Calculated properties

m-zirconia (001) surface, 10.6 Å film by GGA-PBE -> surface formation energy 1.2 J m⁻²; vs experimental value: ZrO2 (monoclinic, P21/c): mean surface energy 2.9 J/m² (surface enthalpy, hydrated surface, averaged over facets, calorimetry on nanoparticles)